Calculated properties

HSE06 gives Nb incorporated on the Hf sublattice in monoclinic HfO2 (P2_1/c) (in the q = +1 charge state) a nearest-neighbor Nb–O distance of 1.92 Å, a spring constant for stretching between niobium and the closest oxygen atom of 10.9 eV/Å², an interatomic distance r_Nb–O (2nd nearest O) of 1.95 Å, a radial Nb–O force constant kr (2nd closest neighbouring O atom) of 7.2 eV/Å², a 3rd to 4th shortest Nb–O interatomic distance of 2.05 Å and a radial force constant per pair for the 3rd to 4th shortest Nb–O distances of 4.1 eV/Å².

PBEsol predicts that Nb incorporated on the Sn sublattice in rutile SnO2 (P4_2/mnm) (in the q = +1 charge state) has a radial distance R of the 4 nearest O atoms from Nb of 1.99 Å, a stretching force constant between niobium and each of its 4 nearest oxygen atoms of 6.3 eV/Å², an interatomic distance r between Nb and its 5th–6th closest O atoms of 2.01 Å and a Nb–O stretching force constant for the 5th to 6th nearest O atoms of 4.7 eV/Å².